Calculated properties

GaLaRh (space group C2/m) | HSE06 (remark: doubtful: it includes the strain energy of another functional's geometry) | enthalpy of formation: -0.90 eV/atom
ordered Ta5Si0.5Ge0.5 (space group C2/m) | rev-vdW-DF2 (remark: doubtful: it includes the strain energy of another functional's geometry) | enthalpy of formation: -0.08 eV/atom
RbAgBr2 (space group R-3m) | r2SCAN+SOC | enthalpy of formation: -1.27 eV/atom
high-pressure delta-O5V2 | PBEsol | enthalpy of formation: -2.30 eV/atom; vs expt.: O5V2 (Pmmn): formation enthalpy -1559 kJ/mol (298 K)
AuCuGa2Te4 (space group I-42m) | r2SCAN+SOC | enthalpy of formation: -0.28 eV/atom
Cu2CdPbS2Se2 (space group C2) | r2SCAN | enthalpy of formation: -0.42 eV/atom
Pt2Ta (space group Cmcm) | SevenNet-0 (machine-learned potential) | enthalpy of formation: -0.76 eV/atom
ordered CSi0.5Ge1.5 (space group Imm2) | SOGGA11 (remark: doubtful: it includes the strain energy of another functional's geometry) | enthalpy of formation: 0.77 eV/atom
AgO4PZn (space group I-4) | r2SCAN+D3(BJ) | enthalpy of formation: -1.79 eV/atom
GeLu3Se2 (space group Immm) | optB88-vdW | enthalpy of formation: -1.48 eV/atom
BrINbO (space group P1) | HSE06+D3(BJ) | enthalpy of formation: -1.68 eV/atom
F6SbSc (space group R-3) | WC | enthalpy of formation: -3.14 eV/atom
GeSb2SeTe3 (space group R3m) | SCAN (remark: doubtful: it includes the strain energy of another functional's geometry) | enthalpy of formation: -0.10 eV/atom
Ca3Ag2Al (space group Cmmm) | r2SCAN | enthalpy of formation: -0.26 eV/atom
F3Li2NaO3W (space group R3) | HSE06 | enthalpy of formation: -2.62 eV/atom
TaBS (space group R-3m) | SevenNet-0 (machine-learned potential) (remark: doubtful: it includes the strain energy of another functional's geometry) | enthalpy of formation: -0.86 eV/atom
BiGa2Sb5Sn2Zn2 (space group C2) | GAM | enthalpy of formation: -0.02 eV/atom
GeSSeSn (space group Cm) | r2SCAN (remark: doubtful: it relaxed to a cell whose proportions differ from the given one's by over 8%) | enthalpy of formation: -0.34 eV/atom
AlMn2Si2 (space group P-3m1) | rMS-RPBEl (remark: not the ground state) | enthalpy of formation: -0.14 eV/atom
YScZnAg (space group F-43m) | HSE06 (remark: doubtful: it includes the strain energy of another functional's geometry) | enthalpy of formation: -0.34 eV/atom
La2CuGaAl6 (space group P4mm) | PBEsol | enthalpy of formation: -0.46 eV/atom
Bi3SbIn4O12 (space group Pm) | PBEsol | enthalpy of formation: -1.41 eV/atom
Sr4TlZn (space group P4/mmm) | HSE06 | enthalpy of formation: -0.21 eV/atom
MgZnGeO4 (space group Imma) | PBEsol | enthalpy of formation: -2.02 eV/atom